Simulation summary

HfCl3 (P63/mcm), pressurized to 1.5 GPa by r²SCAN+D3(BJ) => volume per atom 23.7 Å^3/atom
Ta2NbRu3 (P4/mmm) by r²SCAN => density of states N(E) averaged over approximately EF ± 0.2 eV 0.659 states/eV per atom